DFT results

r²SCAN gives the (201) face of melilite-type Pr2Be2GeO7 (terminated by a half-occupied layer of O, with a half-occupied layer of O and O beneath) (remark: 4f levels left out) a filled surface-state level above Ev of 0.27 eV, a surface LUMO depth below the bulk conduction band minimum of 0.56 eV and a direction-averaged surface stress (tensile positive) of 1.6 N/m.
r²SCAN predicts that the (010) surface of Mg3Nb2O8 in Cmce (ending in O over MgNb) has a filled surface-state level above Ev of 0.86 eV and a direction-averaged surface stress (tensile positive) of -0.7 N/m.
r²SCAN gives the (110) face of pseudocubic Si3P4 in P-43m (terminated by a half-occupied layer of SiP2, with P beneath) a filled surface-state level above Ev of 0.20 eV and a direction-averaged surface stress (tensile positive) of 1.9 N/m.
r2SCAN+rVV10 predicts that the (100) face of MgAl2Te4 in I-4 (Te-terminated, with a half-occupied layer of Te and MgAl2 beneath) has a filled surface-state level above Ev of 0.82 eV, a surface LUMO depth below the bulk conduction band minimum of 0.17 eV and a direction-averaged surface stress (tensile positive) of 0.0 N/m.
r2SCAN+U gives the (110) face of NiTa2O6 in P4_2/mnm (terminated by 2 O, with O beneath) a filled surface-state level above Ev of 0.67 eV, a surface LUMO depth below the bulk conduction band minimum of 0.30 eV and a direction-averaged surface stress (tensile positive) of 0.6 N/m.
r2SCAN+rVV10 gives the (100) face of ZrP2S7 in Fddd (S-terminated, with S and S beneath) a filled surface-state level above Ev of 0.30 eV and a direction-averaged surface stress (tensile positive) of 0.1 N/m.
r2SCAN+U gives the (100) face of V3O7 in C2/c (O-terminated, with O and VO beneath) a filled surface-state level above Ev of 0.32 eV and a direction-averaged surface stress (tensile positive) of 2.2 N/m.
r²SCAN gives the (101) face of Sr2GaNbO6 in I4/m (terminated by a half-occupied layer of Ga, with O beneath) a filled surface-state level above Ev of 0.15 eV, a surface LUMO depth below the bulk conduction band minimum of 0.65 eV and a direction-averaged surface stress (tensile positive) of -1.9 N/m.
r²SCAN predicts that the (101) face of scheelite CaWO4 (O-terminated, with O, W and O beneath) has a filled surface-state level above Ev of 0.81 eV and a direction-averaged surface stress (tensile positive) of 1.0 N/m.
r²SCAN gives the (001) face of BaVO2(PO4) in P2_1/c (O-terminated, with BaV beneath) a filled surface-state level above Ev of 0.12 eV and a direction-averaged surface stress (tensile positive) of 0.7 N/m.
r²SCAN predicts that the (11-1) face of GdTaO4 in P2/c (O-terminated, with 2 O beneath) has a filled surface-state level above Ev of 0.24 eV and a direction-averaged surface stress (tensile positive) of 2.3 N/m.
r²SCAN predicts that the (101) surface of BaMnPF in P4/nmm (ending in P over MnF) has a filled surface-state level above Ev of 0.15 eV and a direction-averaged surface stress (tensile positive) of 0.4 N/m.
r²SCAN gives the (101) surface of Sr2WO5 in Pnma (ending in 2 O over Sr) a filled surface-state level above Ev of 0.19 eV and a direction-averaged surface stress (tensile positive) of 0.3 N/m.
r2SCAN+U predicts that the (111) surface of Ca5CoO6 in C2/m (ending in Ca2O2 over CaCoO2) has a filled surface-state level above Ev of 0.51 eV and a direction-averaged surface stress (tensile positive) of 0.9 N/m.
r²SCAN predicts that the (100) face of sillimanite-type LiZn(SO4)F (O-terminated, with ZnSO2 beneath) has a filled surface-state level above Ev of 0.17 eV, a surface LUMO depth below the bulk conduction band minimum of 0.51 eV and a direction-averaged surface stress (tensile positive) of 0.4 N/m.
r²SCAN gives the (01-11) face of Rb3Er(PO4)2 in P-3m1 (terminated by a half-occupied layer of Rb, with O beneath) a filled surface-state level above Ev of 0.47 eV and a direction-averaged surface stress (tensile positive) of 0.8 N/m.
r2SCAN+rVV10 predicts that the (130) face of BaLaAgS3 in Cmcm (Ag-terminated, with BaS beneath) has a filled surface-state level above Ev of 0.15 eV and a direction-averaged surface stress (tensile positive) of 0.8 N/m.
r2SCAN+U predicts that the (10-10) surface of Mg2Mo3O8 in P63mc (ending in half a plane of O over O) has a filled surface-state level above Ev of 1.58 eV, a surface LUMO depth below the bulk conduction band minimum of 0.42 eV and a direction-averaged surface stress (tensile positive) of 1.0 N/m.
r²SCAN gives the (010) face of Sr2Sc2(B2O5)(BO3)2 in P-1 (O-terminated, with SrO beneath) a filled surface-state level above Ev of 0.71 eV, a surface LUMO depth below the bulk conduction band minimum of 0.16 eV and a direction-averaged surface stress (tensile positive) of 0.8 N/m.
r²SCAN predicts that the (100) surface of ZrP2O7 in Pa-3 (ending in O over P) has a filled surface-state level above Ev of 1.36 eV and a direction-averaged surface stress (tensile positive) of 2.7 N/m.
r2SCAN+rVV10 predicts that the (311) surface of Nd7S6Cl9 in P2/c (ending in Cl over Cl, Cl and S2Cl2) (remark: 4f levels left out) has a filled surface-state level above Ev of 0.13 eV and a direction-averaged surface stress (tensile positive) of 1.3 N/m.
r²SCAN predicts that the (001) face of BaY2O4 in Pnma (O-terminated, with O and Ba beneath) has a filled surface-state level above Ev of 0.21 eV, a surface LUMO depth below the bulk conduction band minimum of 0.34 eV and a direction-averaged surface stress (tensile positive) of -0.2 N/m.
r²SCAN predicts that the (010) surface of Gd2SiO5 in P21/c (ending in O over GdO) has a filled surface-state level above Ev of 0.45 eV, a surface LUMO depth below the bulk conduction band minimum of 0.14 eV and a direction-averaged surface stress (tensile positive) of 0.8 N/m.
r²SCAN predicts that the (110) face of wurtz-stannite Li2CdSiS4 (Cd-terminated, with S beneath) has a filled surface-state level above Ev of 0.17 eV and a direction-averaged surface stress (tensile positive) of 0.0 N/m.
r²SCAN predicts that the (110) face of CaSnO3 in Imma (terminated by a half-occupied layer of CaO, with O beneath) has a filled surface-state level above Ev of 0.65 eV, a surface LUMO depth below the bulk conduction band minimum of 0.19 eV and a direction-averaged surface stress (tensile positive) of 1.1 N/m.
r2SCAN+U gives the (111) face of serrabrancaite (MnPO4·H2O) (O-terminated, with O beneath) a filled surface-state level above Ev of 0.67 eV, a surface LUMO depth below the bulk conduction band minimum of 0.15 eV and a direction-averaged surface stress (tensile positive) of 1.7 N/m.
r²SCAN predicts that the (0001) face of AlRhO3 in P6_3/mmc (terminated by a half-occupied layer of AlO, with O beneath) has a filled surface-state level above Ev of 0.30 eV and a direction-averaged surface stress (tensile positive) of 1.2 N/m.
r²SCAN predicts that the (10-1) surface of Sr2BN2I in P21/m (ending in 2 I over Sr) has a filled surface-state level above Ev of 0.29 eV, a surface LUMO depth below the bulk conduction band minimum of 0.51 eV and a direction-averaged surface stress (tensile positive) of -0.1 N/m.
r2SCAN+rVV10 predicts that the (010) face of NaAu(CN3S2)2·3H2O in P-1 (H-terminated, with H and O beneath) has a filled surface-state level above Ev of 0.19 eV and a direction-averaged surface stress (tensile positive) of -0.1 N/m.
r²SCAN predicts that the (101) face of RbLaF4 in Pnma (Rb-terminated, with F and F beneath) has a filled surface-state level above Ev of 0.44 eV and a direction-averaged surface stress (tensile positive) of 0.2 N/m.
r2SCAN+U gives the (01-12) face of MnSn(BO3)2 in R-3 (terminated by a half-occupied layer of O, with a half-occupied layer of B2O2, a half-occupied layer of O and MnSn beneath) a filled surface-state level above Ev of 0.12 eV, a surface LUMO depth below the bulk conduction band minimum of 0.12 eV and a direction-averaged surface stress (tensile positive) of 1.0 N/m.
r²SCAN predicts that the (100) face of pyrite-type OsS2 in Pa-3 (S-terminated, with Os beneath) has a filled surface-state level above Ev of 0.12 eV and a direction-averaged surface stress (tensile positive) of 0.2 N/m.